Simulation summary

Task: estimate the DFT (r2SCAN) result for TiNb3O6 (R-3).
Answer: enthalpy of formation -2.79 eV/atom

Task: estimate the DFT (r2SCAN) result for Co$_4$Mn$_3$Ge (#166).
Answer: enthalpy of formation -0.20 eV/atom

Task: estimate the r²SCAN+D4 result for 1T-TiTe$_2$ (#164).
Answer: enthalpy of formation -0.83 eV/atom
In experiments on it, the formation enthalpy is -50.9 kcal/mol.

Task: estimate the r²SCAN+rVV10 result for InBiTe (#166).
Answer: enthalpy of formation -0.27 eV/atom

Q: What does r²SCAN+rVV10 give for Bi$_2$OSe$_2$ (#129)?
A: The enthalpy of formation is -0.74 eV/atom.

Task: estimate the DFT (r2SCAN) result for PdZnLa$_2$O$_6$ (#14).
Answer: enthalpy of formation -2.42 eV/atom

Task: estimate the DFT (r2SCAN) result for GdUSe4 (Imm2).
Answer: enthalpy of formation -1.68 eV/atom

Task: estimate the DFT (r2SCAN) result for double perovskite MoZnBa$_2$O$_6$.
Answer: enthalpy of formation -2.60 eV/atom

Task: estimate the DFT (r2SCAN) result for Co$_{24}$Fe$_5$ (#217).
Answer: enthalpy of formation -0.01 eV/atom

Task: estimate the DFT (r2SCAN) result for theta-Ni2Si (P63/mmc).
Answer: enthalpy of formation -0.48 eV/atom
When Ni2Si (Pnma) is measured, the formation enthalpy is -140.7 kJ/mol (298 K).

Task: estimate the DFT (r2SCAN) result for Li6NBr3 (P21/c).
Answer: enthalpy of formation -1.23 eV/atom

Task: estimate the MS2 result for GaCuHf (#194).
Answer: enthalpy of formation -0.42 eV/atom

Task: estimate the DFT (r2SCAN) result for GaNb$_3$Si (#65).
Answer: enthalpy of formation -0.61 eV/atom

Q: What does DFT (r2SCAN) give for La2Rh2Sn (C2/c)?
A: The enthalpy of formation is -0.88 eV/atom.

Task: estimate the DFT (r2SCAN) result for MgOHF (#62).
Answer: enthalpy of formation -2.62 eV/atom

Q: What does DFT (r2SCAN) give for Cu$_8$Rh (#139)?
A: The enthalpy of formation is 0.01 eV/atom.